clean Ru(0001) surface, RuO4 adsorbed on a full inhibitor layer of butanethiol (bound by BuSH → C4H9S* + ½ H2; 5.7 per nm²), 1.57 nm² periodic slab, gas held at 10 Pa by transition-state theory on rev-vdW-DF2//r2SCAN+rVV10 (remark: not checked against measurements; each molecule is taken to wait as the bound ion; it binds more strongly between the inhibitors; the adsorbed precursor is ionized, so this holds only at about one per cell; with estimated vibrations) → log₁₀ of the equilibrium fractional surface coverage of the undissociated molecule at 250 °C, reactions excluded -2.7
amorphous SiO2 with 4.1 OH per nm², Si(NCO)4 adsorbed, 1.45 nm² cell, gas at 10 Pa by transition-state theory on r2SCAN+rVV10 (remark: not checked against measurements; one patch of a glass that a learned potential made; the reference surface relaxed to a lower form; the slab has a lower form) → log₁₀ of the equilibrium fractional surface coverage of the undissociated molecule at 250 °C, reactions excluded -5.7
hydroxylated ZrO2(-111) in the monoclinic phase, with 4.5 bridging OH/nm², tetrakis(dimethylamido)zirconium adsorbed on a full inhibitor layer of (dimethylamino)trimethylsilane (bound by SiMe3(NMe2) + H* → SiC3H9* + C2H7N; 3.0 per nm²), 1.33 nm² periodic slab, gas held at 10 Pa by transition-state theory on r2SCAN+rVV10 (remark: not checked against measurements; with estimated vibrations) → log₁₀ of the equilibrium fractional surface coverage of the undissociated molecule at 250 °C, reactions excluded -9.0
amorphous Si3N4 with 4.3 NH2 and 4.3 NH per 100 Å² of surface, dichlorobis(cyclopentadienyl)hafnium adsorbed on a full inhibitor layer of acetic acid (bound by AcOH + NH2* → C2H3O2* + NH3; 4.3 per nm²), 1.16 nm² periodic slab, gas held at 10 Pa by transition-state theory on optB88-vdW//r2SCAN+rVV10 (remark: not checked against measurements; one patch of a glass that a learned potential made; the slab has a lower form; with estimated vibrations) → log₁₀ of the equilibrium fractional surface coverage of the undissociated molecule at 250 °C, reactions excluded -3.9
clean Mo(110) surface, MoO2Cl2 adsorbed on a full inhibitor layer of methanesulfonic acid (bound by MeSO3H → CH3SO3* + ½ H2; 5.9 per nm²), less one molecule per cell,, 1.54 nm² periodic slab, gas held at 10 Pa by transition-state theory on rev-vdW-DF2//r2SCAN+rVV10 (remark: not checked against measurements; the reference layer relaxed to a lower form; with estimated vibrations) → log₁₀ of the equilibrium fractional surface coverage of the undissociated molecule at 400 °C, reactions excluded -6.3
clean W(110) surface, tetrakis(dimethylamido)hafnium adsorbed on a full inhibitor layer of methanethiol (bound by MeSH → CH3S* + ½ H2; 8.1 per nm²), 1.48 nm² periodic slab, gas held at 10 Pa by transition-state theory on r2SCAN+rVV10 (remark: not checked against measurements; with estimated vibrations) → log₁₀ of the equilibrium fractional surface coverage of the undissociated molecule at 250 °C, reactions excluded -8.4
TiN(111), with a full layer of O in the places of the next N, and H on one O in three, tetrakis(dimethylamido)hafnium adsorbed on a full inhibitor layer of trimethoxy(propyl)silane (bound by Si(nPr)(OMe)3 + H* → SiC5H13O2* + CH4O; 1.8 per nm²), 1.62 nm² cell, gas at 10 Pa by transition-state theory on optB88-vdW//r2SCAN+rVV10 (remark: not checked against measurements; with estimated vibrations) → log₁₀ of the equilibrium fractional surface coverage of the undissociated molecule at 250 °C, reactions excluded -4.3
amorphous Al2O3 with 7.2 OH per nm², MoO2Cl2 adsorbed on a full inhibitor layer of aniline (bound by aniline + OH* → C6H6N* + H2O; 4.5 per nm²), less one molecule per cell,, 1.11 nm² cell, gas at 10 Pa by transition-state theory on rev-vdW-DF2//r2SCAN+rVV10 (remark: not checked against measurements; one patch of a glass that a learned potential made; the slab has a lower form; with estimated vibrations) → log₁₀ of the equilibrium fractional surface coverage of the undissociated molecule at 400 °C, reactions excluded -11.1
amorphous WO3 with an OH density of 4.1 nm⁻², as a model of native W oxide, MoO2Br2 adsorbed, 1.46 nm² periodic slab, gas held at 10 Pa by transition-state theory on HSE06-D3(BJ)//r2SCAN+rVV10 (remark: not checked against measurements; one patch of a glass that a learned potential made) → log₁₀ of the equilibrium fractional surface coverage of the undissociated molecule at 250 °C, reactions excluded -7.2
2×1-reconstructed Si(100) with both atoms of each dimer terminated by one H apiece, tricarbonyl(trimethylenemethane)ruthenium adsorbed on a full inhibitor layer of butylphosphonic acid (bound by BuPO3H2 + H* → PC4H10O3* + H2; 5.1 per nm²), less one molecule per cell,, 1.18 nm² periodic slab, gas held at 10 Pa by transition-state theory on optB88-vdW//r2SCAN+rVV10 (remark: not checked against measurements; with estimated vibrations) → log₁₀ of the equilibrium fractional surface coverage of the undissociated molecule at 250 °C, reactions excluded -6.9
amorphous TiO2 surface with an OH density of 4.1 nm⁻², RuO4 adsorbed, 1.46 nm² periodic slab, gas held at 10 Pa by transition-state theory on HSE06-D3(BJ)//r2SCAN+rVV10 (remark: not checked against measurements; one patch of a glass that a learned potential made) → log₁₀ of the equilibrium fractional surface coverage of the undissociated molecule at 250 °C, reactions excluded -7.2
amorphous HfO2 with 6.7 OH per nm², H2O adsorbed on a full inhibitor layer of bis(dimethylamino)dimethylsilane (bound by SiMe2(NMe2)2 + H* → SiC4H12N* + C2H7N; 1.7 per nm²), 1.19 nm² cell, gas at 10 Pa by transition-state theory on rev-vdW-DF2//r2SCAN+rVV10 (remark: r2SCAN+rVV10 missed its lab check on layers' densities and losses; one patch of a glass that a learned potential made) → log₁₀ of the equilibrium fractional surface coverage of the undissociated molecule at 250 °C, reactions excluded -6.4
clean Cu(111) surface, tricarbonyl(trimethylenemethane)ruthenium adsorbed on a full inhibitor layer of 1-octanethiol (bound by OctSH → C8H17S* + ½ H2; 6.1 per nm²), less one molecule per cell,, 1.48 nm² periodic slab, gas held at 10 Pa by transition-state theory on rev-vdW-DF2//r2SCAN+rVV10 (remark: not checked against measurements; with estimated vibrations) → log₁₀ of the equilibrium fractional surface coverage of the undissociated molecule at 250 °C, reactions excluded -9.7
Cu2O(100) with 5.6×10¹⁴ cm⁻² bridging OH (copper native oxide model), tricarbonyl(trimethylenemethane)ruthenium adsorbed on a full inhibitor layer of bis(dimethylamino)dimethylsilane (bound by SiMe2(NMe2)2 + H* → SiC4H12N* + C2H7N; 1.4 per nm²), less one molecule per cell,, 1.43 nm² periodic slab, gas held at 10 Pa by transition-state theory on rev-vdW-DF2//r2SCAN+rVV10 (remark: not checked against measurements; with estimated vibrations) → log₁₀ of the equilibrium fractional surface coverage of the undissociated molecule at 250 °C, reactions excluded -9.0